compound; symmetry; case; theory; remark; result
trigonal V3W4N7; No. 156; +0.8% uniaxial strain along [0001]; r2SCAN; -; mean transverse normal strain -0.171 %
orthorhombic CsNC; No. 38; -; LDA; without LO-TO splitting; ω_max(Γ) 2117 cm-1
W4S3O5; -; ultrathin sheet; PBE0@PBE; doubtful; ionization potential (IP) 6.0 eV
Ga2SeS; -; sheet, -1% biaxial strain in its plane; PBEsol; -; "strain energy 2.190 meV per atom; mean in-plane 2D stress (positive = tensile) -1.061 N/m"
MoSeTe; -; sheet, +2.4% biaxial strain in its plane; AM05; without LO-TO splitting; ω_max(Γ) 314 cm-1
rhombohedral Pb4S3Se; No. 166; -1% biaxial strain in the (0001) plane; PBE0; -; theoretical minimum vertical band gap 1.211 eV
MgZrS3; P1; -; PBEsol; doubtful: it relaxed to a cell whose proportions differ from the given one's by over 8%; mean atomic volume 21 A^3/atom
monoclinic Ge5SnN8; No. 6; -; HSE06; -; theoretical minimum vertical band gap 2.715 eV
HfGeSi2O8; I-4m2; -3% biaxial strain in the (001) plane; PBE0; -; theoretical minimum vertical band gap 4.395 eV
hexagonal Zr2CTl; No. 194; -; SevenNet-0 (machine-learned potential); -; mean atomic volume 19 A^3/atom
tetragonal TaO2F (tantalum dioxide fluoride); No. 123; -; LDA; doubtful: it includes the strain energy of another functional's geometry; formation energy -3.2 eV per atom
tetragonal CuBiN2; No. 122; -; LDA; -; "crystal density 8.896 g/cm^3; avg. NN distance rNN 2.036 Å; a-axis length 4.728 Å; c-axis length 10.04 Å"